- AsSBr (P-1, no. 2): LDA (remark: doubtful: the cell is unstable against strain in DFT) Hill shear modulus 8.68 GPa, VRH-averaged elastic modulus E 24.01 GPa, ν<sub>VRH</sub> 0.384
- ZrSi<sub>3</sub>CGe<sub>3</sub> (Pmm2, no. 25): LDA V/N 19.2 A^3/atom
- Ta<sub>4</sub>CP<sub>2</sub>N (P-3m1, no. 164): HSE06 (remark: doubtful: it includes the strain energy of another functional's geometry) formation energy per atom -0.85 eV atom⁻¹
- AlCu<sub>2</sub>Pt (F-43m, no. 216): HSE06 bulk modulus B<sub>0</sub> 166 GPa
- InK<sub>2</sub>CsCl<sub>6</sub> (R3, no. 146), -2% equibiaxial strain in (0001): PBEsol V/N 33.3 A^3/atom
- L12 Pd<sub>3</sub>Ti, uniaxial strain ∥ [111]: +1.5%: r2SCAN energy difference ΔE with respect to the unstrained lattice 2.948 meV atom⁻¹, σ (uniaxial, tension positive) 4.248 GPa
- Nb<sub>2</sub>TaC<sub>2</sub> (Immm, no. 71): HSE06 average DOS within approximately ±0.2 eV of the Fermi level 0.262 states/eV per atom
- Ag<sub>2</sub>Sb (C2/c, no. 15): SOGGA11 V/N 21.6 A^3/atom
- Cd3HgTe4 (R3m), +1.5% uniaxial strain along [1-100]: HSE06 ⟨ε<sub>⊥</sub>⟩ -0.480 %
- CdSi (Cmcm, no. 63): PBEsol average DOS within approximately ±0.4 eV of the Fermi level 0.350 states/eV per atom
- Ni<sub>2</sub>PtCoAl<sub>8</sub> (C2/m, no. 12): WC (remark: doubtful: it includes the strain energy of another functional's geometry) formation energy referenced to the Cmmm phases of Al<sub>4</sub>PtNi and Al<sub>4</sub>CoNi 24.06 meV atom⁻¹
- LaYIn2S6 (Pmn21): LDA (remark: doubtful) conduction-band effective mass 0.64 mₑ